Calculated properties

1. Si₃O₂F₆ (No. 15): r2SCAN with independent particles and HSE06's gap, at 589 nm double refraction at 589 nm (if that is longer than the direct-gap wavelength) 0.603, refractive index at 589 nm (for photon energies below the direct gap) 1.61
2. NaLiMgSiS₄ (No. 7): r2SCAN+rVV10 crystallographic density D_x 2.04 g/cm^3, ΔE vs. competing phases 11 meV per atom, atomization energy per atom 4.03 eV/atom
3. ThCu5Sn (Pnma): r2SCAN+rVV10 E_f -0.2 eV/atom
4. MgPtSn (No. 186): DFT-r2SCAN E_f -0.6 eV/atom
5. LaZn₁₀Al (No. 141), (1 1 2) surface plane: DFT-r2SCAN surface energy per unit area 1.1 J/m2
6. CaAl₂Si₂As₂ (No. 166): DFT-r2SCAN E_f -0.6 eV/atom
7. K₄AgAu (No. 97): DFT-PBEsol bulk elastic modulus 14 GPa
8. Rb₂ZnAlAs₂Br (No. 67): DFT-HSE06 calculated E_gap 1.5 eV
9. DyCuZnSi₂ (No. 119): DFT-r2SCAN crystallographic density D_x 7.15 g/cm^3, ΔE vs. competing phases 39 meV per atom, electronic DOS g(E_F) 0.25 per eV per atom
10. SnGe (No. 166): DFT-r2SCAN net magnetic moment μ 0.0 Bohr magnetons per atom
11. TmYO₂(O₂) (No. 8), (2 0 1) surface plane: DFT-r2SCAN surface energy per unit area 1.1 J/m2
12. AuIrS₂ (No. 166): DFT-r2SCAN net magnetic moment μ 0.0 Bohr magnetons per atom
13. ZnSn₃O₄ (No. 225): r2SCAN with independent particles and HSE06's gap spread of the absorption onset energy E_onset between polarisations 0.00 eV, high-frequency dielectric constant ε_∞ in the independent-particle approximation 6.40, maximum theoretical power conversion efficiency (PCE) of a solar absorber layer 500 nm thick 13.5 %, optical absorption coefficient α at 589 nm 1.74 per μm
14. Rb₂SnTe₄ (No. 12), (2 0 1̄) surface plane: r2SCAN+rVV10 surface energy per unit area 0.2 J/m2
15. Sr4La4Al6HfWO24 (C2/m): DFT-r2SCAN crystallographic density D_x 6.56 g/cm^3, ΔE vs. competing phases 37 meV per atom, atomization energy per atom 6.58 eV/atom
16. ScTi2Co2Sb3 (Pmn21): r2SCAN+rVV10 average volume per atom 19 Å³ per atom